Within PBE, Li$_{18}$Sn$_5$Si$_3$ in P3m1, #156 (lattice fixed to that of Li$_{18}$Si$_3$Ge$_5$) is found to have a mean nearest-neighbour (NN) spacing of 2.554 Å and an avg. 1NN shell distance (Sn site) of 2.849 Å.
SnSi$_2$O$_6$ in C2, #5 (+2.4% (100) biaxial strain, out-of-plane dimension fixed) was studied in PBEsol, where its mean nearest-neighbour (NN) spacing equals 1.664 Å, its shortest bond length from O to its first coordination sphere equals 1.628 Å and its maximum distance from O to its first-shell neighbors equals 1.636 Å.
Within PBEsol, a 2D form of Cd$_4$S$_2$SeTe is found to have a mean nearest-neighbour (NN) spacing of 2.678 Å, a vertical distance between the top and bottom atoms of 3.449 Å, a cell length a of 3.841 Å, a lattice parameter b of 7.641 Å and an avg. 1NN shell distance (Cd site) of 2.702 Å.
CuIr$_2$S$_4$ in Fd$\bar{3}$m, #227 (lattice fixed to that of CuCo$_2$S$_4$) was studied in PBE, where its mean nearest-neighbour (NN) spacing equals 2.203 Å and its average of the 6 shortest interatomic distances from the Ir site equals 2.309 Å.
Li$_2$TiSiO$_5$ in P4/nmm, #129 (+1.5% (001) biaxial strain, out-of-plane dimension fixed) was studied in PBEsol, where its mean nearest-neighbour (NN) spacing equals 1.756 Å, its shortest bond length from Si to its first coordination sphere equals 1.647 Å and its maximum distance from Si to its first-shell neighbors equals 1.647 Å.
Within PBE, β-Si$_3$N$_4$ in P6$_3$/m, #176 (+1.5% (0001) biaxial strain, out-of-plane dimension fixed) is found to have a mean nearest-neighbour (NN) spacing of 1.761 Å, a shortest bond length from Si to its first coordination sphere of 1.760 Å and a maximum distance from Si to its first-shell neighbors of 1.768 Å.
Within PBE, Hf$_2$TiVN$_4$ in P2/m, #10 (-2.4% (001) biaxial strain, out-of-plane dimension fixed) is found to have a mean nearest-neighbour (NN) spacing of 2.145 Å, a shortest bond length from Hf to its first coordination sphere of 2.189 Å and a maximum distance from Hf to its first-shell neighbors of 2.197 Å.
Within PBEsol, GaAl$_3$N$_4$ in P3m1, #156 (uniaxial [0001] strain of +1.6%, laterally clamped) is found to have a mean nearest-neighbour (NN) spacing of 1.911 Å, a shortest bond length from Ga to its first coordination sphere of 1.933 Å and a maximum distance from Ga to its first-shell neighbors of 1.981 Å.
CuIn$_2$Sn$_2$ in C2/c, #15 (+1% (100) biaxial strain, out-of-plane dimension fixed) was studied in PBEsol, where its mean nearest-neighbour (NN) spacing equals 2.732 Å, its shortest bond length from Sn to its first coordination sphere equals 2.711 Å and its maximum distance from Sn to its first-shell neighbors equals 2.737 Å.
Within PBE+D3(BJ), PbOS in P4/nmm, #129 (lattice fixed to that of MoOS) is found to have a mean nearest-neighbour (NN) spacing of 2.383 Å and an average of the 4 shortest interatomic distances from the Pb site of 2.245 Å.
Ta$_2$CrV$_2$N$_5$ in P3m1, #156 (uniaxial [0001] strain of +1%, laterally clamped) was studied in PBEsol, where its mean nearest-neighbour (NN) spacing equals 2.096 Å, its shortest bond length from N to its first coordination sphere equals 2.055 Å and its maximum distance from N to its first-shell neighbors equals 2.198 Å.
Within PBE, Hf$_2$CSi in R$\bar{3}$m, #166 (shear strain of +3.38% between the [11$\bar{2}$0] and [0001] directions) is found to have a mean nearest-neighbour (NN) spacing of 2.394 Å, a shortest bond length from C to its first coordination sphere of 2.278 Å and a maximum distance from C to its first-shell neighbors of 2.289 Å.
Within PBEsol, TaSiC$_2$ in P3m1, #156 (+3% (0001) biaxial strain, out-of-plane dimension fixed) is found to have a mean nearest-neighbour (NN) spacing of 1.991 Å, a shortest bond length from C to its first coordination sphere of 1.898 Å and a maximum distance from C to its first-shell neighbors of 2.147 Å.
Within LDA, InGaP$_2$ in P3m1, #156 (uniaxial [0001] strain of +1.6%, laterally clamped) is found to have a mean nearest-neighbour (NN) spacing of 2.417 Å, a shortest bond length from P to its first coordination sphere of 2.360 Å and a maximum distance from P to its first-shell neighbors of 2.553 Å.
Within PBEsol, Ru$_4$Ir$_3$ in P3m1, #156 (uniaxial [11$\bar{2}$0] strain of +1.5%, laterally clamped) is found to have a mean nearest-neighbour (NN) spacing of 2.639 Å, a shortest bond length from Ir to its first coordination sphere of 2.645 Å and a maximum distance from Ir to its first-shell neighbors of 2.748 Å.
monoclinic Ga$_2$O$_3$ (+1.5% (010) biaxial strain, out-of-plane dimension fixed) was studied in PBEsol, where its mean nearest-neighbour (NN) spacing equals 1.882 Å, its shortest bond length from Ga to its first coordination sphere equals 1.850 Å and its maximum distance from Ga to its first-shell neighbors equals 2.097 Å.
Ti$_2$Ni$_2$GeSi$_3$ in Pm, #6 (+3% (001) biaxial strain, out-of-plane dimension fixed) was studied in PBE, where its mean nearest-neighbour (NN) spacing equals 2.458 Å, its shortest bond length from Ti to its first coordination sphere equals 2.617 Å and its maximum distance from Ti to its first-shell neighbors equals 3.159 Å.
A sheet of Ta4SeTe (+2.25% uniaxial strain in its plane, at right angles to a shortest lattice vector) was studied in PBE, where its mean nearest-neighbour (NN) spacing equals 2.824 Å, its vertical distance between the top and bottom atoms equals 7.482 Å, its shortest bond length from Se to its first coordination sphere equals 2.725 Å, its maximum distance from Se to its first-shell neighbors equals 2.834 Å and its in-plane strain perpendicular to the loading direction equals -0.753 %.
BaSrTi$_2$O$_6$ in P4mm, #99 (+1.6% (001) biaxial strain, out-of-plane dimension fixed) was studied in PBE, where its mean nearest-neighbour (NN) spacing equals 2.092 Å, its shortest bond length from O to its first coordination sphere equals 1.826 Å and its maximum distance from O to its first-shell neighbors equals 2.023 Å.
Within PBE, TaNb$_4$CN$_4$ in P3m1, #156 (shear strain of +2.25% between the [11$\bar{2}$0] and [0001] directions) is found to have a mean nearest-neighbour (NN) spacing of 2.208 Å, a shortest bond length from Ta to its first coordination sphere of 2.198 Å and a maximum distance from Ta to its first-shell neighbors of 2.261 Å.
LiAlS2 in R3m (on the lattice of LiAlSe2) was studied in PBEsol, where its mean nearest-neighbour (NN) spacing equals 2.285 Å and its average of the 4 shortest interatomic distances from the S site equals 2.457 Å.
Pb$_2$HfSnO$_6$ in P4/mmm, #123 (lattice fixed to that of Pb$_2$TiSnO$_6$) was studied in PBE, where its mean nearest-neighbour (NN) spacing equals 2.186 Å and its average of the 6 shortest interatomic distances from the Hf site equals 2.029 Å.
Within r2SCAN, Ni$_3$Ag$_2$CuSn$_2$ in Pmm2, #25 (+3% (001) biaxial strain, out-of-plane dimension fixed) is found to have a mean nearest-neighbour (NN) spacing of 2.648 Å, a shortest bond length from Ag to its first coordination sphere of 2.765 Å and a maximum distance from Ag to its first-shell neighbors of 3.155 Å.
A 2D form of Ti$_2$SSe$_3$ was studied in PBE, where its mean nearest-neighbour (NN) spacing equals 2.486 Å, its vertical distance between the top and bottom atoms equals 3.199 Å, its cell length a equals 3.507 Å, its lattice parameter b equals 12.15 Å and its average of the 6 shortest interatomic distances from the Ti site equals 2.531 Å.
Within PBE, EuCo$_2$Si$_2$ in I4/mmm, #139 (-3% (001) biaxial strain, out-of-plane dimension fixed) is found to have a mean nearest-neighbour (NN) spacing of 2.393 Å, a shortest bond length from Si to its first coordination sphere of 2.243 Å and a maximum distance from Si to its first-shell neighbors of 2.243 Å.
Ge$_3$Sn in P$\bar{4}$m2, #115 (uniaxial [110] strain of +2.4%, laterally clamped) was studied in PBE, where its mean nearest-neighbour (NN) spacing equals 2.588 Å, its shortest bond length from Ge to its first coordination sphere equals 2.559 Å and its maximum distance from Ge to its first-shell neighbors equals 2.674 Å.
Within PBE, rhombohedral Al4C3 in R-3m (+2% uniaxial strain along [0001], other dimensions held) is found to have a mean nearest-neighbour (NN) spacing of 1.994 Å, a shortest bond length from C to its first coordination sphere of 1.957 Å and a maximum distance from C to its first-shell neighbors of 2.237 Å.
Within PBEsol, a 2D form of Sb$_2$S$_3$ (isotropic in-plane strain of +0.75%) is found to have a mean nearest-neighbour (NN) spacing of 2.509 Å, a vertical distance between the top and bottom atoms of 4.886 Å, a shortest bond length from Sb to its first coordination sphere of 2.434 Å and a maximum distance from Sb to its first-shell neighbors of 2.897 Å.
Within PBEsol, TaHfSi$_2$ in P2$_1$/m, #11 (lattice fixed to that of ZrHfSi$_2$) is found to have a mean nearest-neighbour (NN) spacing of 2.584 Å and an average of the 7 shortest interatomic distances from the Ta site of 2.740 Å.
Y$_2$GaInN$_4$ in Cm, #8 (lattice fixed to that of Y$_2$ScInN$_4$) was studied in PBE, where its mean nearest-neighbour (NN) spacing equals 2.207 Å and its average of the 6 shortest interatomic distances from the Ga site equals 2.368 Å.
Hg4PTe2Br in Pmm2 (on the lattice of Cd4PTe2Br) was studied in PBE, where its mean nearest-neighbour (NN) spacing equals 2.646 Å and its avg. 1NN shell distance (Hg site) equals 2.674 Å.
Within r2SCAN, PtNiSi2 in Pm (+1.5% shear strain between [100] and [010]) is found to have a mean nearest-neighbour (NN) spacing of 2.325 Å, a shortest bond length from Ni to its first coordination sphere of 2.279 Å and a maximum distance from Ni to its first-shell neighbors of 2.850 Å.